DFT results

SiO2 on Si(001) under 1.5% biaxial tension, O atom (bonded to 2 Si at 1.63 to 1.65 Å with an angle of 132°; 3.1 Å from the defect's centre; 1.4 Å into the amorphous SiO2 from the interface) at a Si dangling bond (backed by three Si, a centre of the Pb family) (charge 0; spin moment 1 μB; 0.9 Å into the Si from the interface) in a stack / PBEsol ΔSCF on HSE06 geometries (remark: atoms' shifts narrowly missed their lab check; one small model of the interface) / initial-state part of the O 1s shift (relative to the mean line inside the amorphous SiO2 without the defect) -0.04 eV / final-state (screening) part of the O 1s shift (relative to the mean line inside the amorphous SiO2 without the defect) -0.89 eV
the reaction NiCp2(g) + 3 SiH2I2(g) → NiSi2(s) + SiI2(g) + 5 C2H2(g) + 2 H2(g) + 2 HI(g) + 2 I(g) / CCSD(T) with measured sublimation enthalpies and rev-vdW-DF2's formation energy of the solid / reaction enthalpy at 298 K 13.61 eV
CH$_{3}$CH(CH$_{2}$)NCHCNC(CH$_{2}$)CH$_{3}$(ads) → CH$_{3}$C(CH$_{2}$)NCCHN(ads) + CH$_{3}$CHCH$_{2}$(ads) on δ-Ni$_{2}$Si(100) with Ni termination, axes b < a < c / harmonic transition-state theory on RPBE//rev-vdW-DF2 / log10 of the forward rate constant in s⁻¹ (200 °C) 3.6 / log10 of the forward rate constant in s⁻¹ (300 °C) 5.5 / log10 of the forward rate constant in s⁻¹ (400 °C) 6.9 / log10 of the backward rate constant in s⁻¹ (300 °C, per site at unit coverages) -3.1
gas-phase dissociation BCl3(py)⁺ → BCl3⁺ + pyridine, py: pyridine / ωB97M-V//ωB97X-D3(BJ) (remark: not checked against measurements) / dissociation energy at 0 K 3.11 eV
Σ5 (001) twist grain boundary in bcc Ta / PBEsol + Landauer transport (remark: the same calculation in r2SCAN missed its lab check) / specific resistance 1.18 fΩ m² / mean electron reflection probability 68.2 % / Landauer conductance per area 0.5764 ×10¹⁵ S/m²
Ga-substituted wurtzite Al$_{0.75}$Sc$_{0.25}$N (16.7% cation-site substitution), (0001) thin film under 0% biaxial strain, one quasirandom Al$_{28}$Sc$_{12}$Ga$_{8}$N$_{48}$ supercell / r2SCAN+rVV10 (remark: this method missed its lab check) / electromechanical coupling kt² 12.9 %
intermediate of the gas-phase ligand exchange Ta((CH3)3CN)(N(CH3)2)3 + AlH3 → TaH((CH3)3CN)(N(CH3)2)2 + AlH2(N(CH3)2), singlet state, old and new bonds both present / r2SCAN-D4//ωB97X-D3(BJ) (remark: not checked against measurements) / enthalpy at 298 K relative to the separated reactants -157.5 kJ/mol
α-quartz SiO$_{2}$(0001) with a geminal silanol density of 9.7 nm⁻², etch step (*O)2SiF2 + PF3(g) → (*O)SiF3 + *OPF2 (PF3 breaking the Si-O back bond), A$_{cell}$ = 1.44 nm² / RPBE//r2SCAN+rVV10 (remark: r2SCAN+rVV10 missed its lab check on barriers) / activation barrier (from the adsorbed state) 3.82 eV / transition-state energy (relative to the separated reactants) 3.92 eV / reverse barrier 0.75 eV / overall barrier (largest rise from any state to a later one) 3.92 eV
Ru(0001) with its terrace covered by 1.0 Cl per nm², etch step *RuO2 + *Cl → RuO2Cl(g) (the Ru is an adatom, and takes Cl from the terrace), 1.01 nm² slab cell / rev-vdW-DF2//r2SCAN+rVV10 (remark: not checked against measurements) / reaction energy (to the adsorbed product in its lowest form found) 0.61 eV
bare tungsten(110), HfCl4 adsorbed on a full inhibitor layer of acetylacetone (enol) (bound by Hacac → C5H7O2* + ½ H2; 2.7 per nm²), in-plane cell area 1.48 nm² / optB88-vdW//r2SCAN+rVV10 (remark: not checked against measurements) / molecular adsorption energy (negative if bound) -0.48 eV
bixbyite indium oxide (Ia$\bar{3}$, no. 206), point defect $\mathrm{Mo_{i}}$ / r2SCAN (remark: this charge state isn't settled) / distance from the Mo atom to its nearest neighbour, O (charge +6) 1.85 Å / distance from the Mo atom to its nearest neighbour, O (charge +5) 1.90 Å / distance from the Mo atom to its nearest neighbour, O (charge +4) 1.95 Å / distance from the Mo atom to its nearest neighbour, O (charge +3) 2.09 Å
Cl-covered Si(001)-2×1, reaction SiH4(g) + Cl* → H* + SiH3Cl(g) (exchange with a surface group; the two bonds swap partners) at a surface Ge atom next to Ge, 2.36 nm² cell / ωB97M-V//r2SCAN+rVV10 (remark: not checked against measurements; a higher saddle may lie on the way; other bonds change too; the saddle covers only a later part of the step) / activation barrier (from the adsorbed state) 1.36 eV / transition-state energy (relative to the separated reactants) 1.21 eV / reverse barrier (from the adsorbed products) 1.53 eV